DFT results

An O atom (bonded to 3 In and 1 Zn; 3.10 Å from the defect) at interstitial H (charge -1; as H on metal; nearest metals In at 1.8 Å, Zn at 2.1 Å, Ga at 2.7 Å, Zn at 3.1 Å and Ga at 3.5 Å) in amorphous mixed oxide of indium, gallium and zinc in the atomic proportions 3:2:1 was studied in HSE06 on r²SCAN geometries (remark: such values missed their lab check; a learned potential made the glass; usually not the lowest form at this charge), where its C_Q (e²qQ/h) of ¹⁷O equals 2.62 MHz.
An O atom (bonded to 3 In and 1 Ga at 1.84 to 2.51 Å) in indium gallium oxide (amorphous, 2 In per 1 Ga) (defect-free, melt-quenched sample 8) was studied in r²SCAN with semicore states (remark: such values missed their lab check; a learned potential made the glass), where its C_Q (e²qQ/h) of ¹⁷O equals -3.19 MHz.